BiTaS2Se2 (Cm), +1.5% uniaxial strain along [010] by PBE+D3(BJ) => d_max from S to its first coordination shell 2.798 Å, mean ε_trans -0.351 %